{"compound": "C5H13N3O3", "space_group": "P-1", "system": "+1% biaxial strain in the (001) plane", "method": "r²SCAN+D3(BJ)", "elastic strain energy [meV per atom]": 0.246, "direction-averaged in-plane stress σ_ip (positive for tension) [GPa]": 0.450}
{"compound": "MnNiV2O7", "space_group": "C2, monoclinic", "system": "-4.5% uniaxial strain along [001], other dimensions held", "method": "MACE-MPA-0 (machine-learned potential)", "remark": "not the ground state", "elastic strain energy [meV per atom]": 14.91, "longitudinal stress in uniaxial tension (+) or compression (−) [GPa]": -8.430}
{"compound": "CsUZrTe5", "space_group": "Pmma", "system": "+1.5% shear strain between [001] and [010]", "method": "SevenNet-l3i5 (machine-learned potential)", "elastic strain energy [meV per atom]": 0.104, "shear stress [GPa]": 0.061}
{"compound": "stannite copper zinc silicon sulfide", "system": "+1.6% biaxial strain in the (110) plane", "method": "PET-OMat-S (machine-learned potential)", "elastic strain energy [meV per atom]": 4.333, "direction-averaged in-plane stress σ_ip (positive for tension) [GPa]": 2.322}
{"compound": "Ti3Co3GeSi2", "space_group": "P-6, hexagonal", "system": "-1.5% uniaxial strain along [0001]", "method": "SevenNet-0 (machine-learned potential)", "elastic strain energy [meV per atom]": 0.946, "longitudinal stress in uniaxial tension (+) or compression (−) [GPa]": -1.459}
{"compound": "zinc telluride (ZnTe)", "space_group": "P63mc, hexagonal", "system": "+1% biaxial strain in the (0001) plane", "method": "PET-OMat-S (machine-learned potential)", "elastic strain energy [meV per atom]": 1.595, "direction-averaged in-plane stress σ_ip (positive for tension) [GPa]": 0.851}
{"compound": "CoPtCu5", "space_group": "R3m, rhombohedral", "system": "+2.4% biaxial strain in the (0001) plane, other dimensions held", "method": "PBEsol", "remark": "doubtful", "elastic strain energy [meV per atom]": 19.00}
{"compound": "hexagonal close-packed aluminum", "system": "+5.4% shear strain between [0001] and [11-20]", "method": "PBEsol", "remark": "doubtful: the k-mesh, or the interpolation on it, may be too coarse", "elastic strain energy [meV per atom]": 2.989, "shear stress [GPa]": 0.580}
{"compound": "B1 yttrium mononitride", "system": "+0.8% biaxial strain in the (110) plane", "method": "PBEsol", "elastic strain energy [meV per atom]": 2.161, "direction-averaged in-plane stress σ_ip (positive for tension) [GPa]": 3.024}
{"compound": "BaCF", "space_group": "C2/m, monoclinic", "system": "+3% shear strain between [100] and [010]", "method": "PBEsol", "elastic strain energy [meV per atom]": 1.336, "shear stress [GPa]": 0.652}
{"compound": "COSe", "space_group": "R3m, rhombohedral", "system": "+4.5% biaxial strain in the (10-10) plane", "method": "r²SCAN+D3(BJ)", "elastic strain energy [meV per atom]": 4.400, "direction-averaged in-plane stress σ_ip (positive for tension) [GPa]": 0.560}
{"compound": "UCu2P2O10", "space_group": "C2/m, monoclinic", "system": "+1% biaxial strain in the (010) plane", "method": "SevenNet-0 (machine-learned potential)", "elastic strain energy [meV per atom]": 0.874, "direction-averaged in-plane stress σ_ip (positive for tension) [GPa]": 1.016}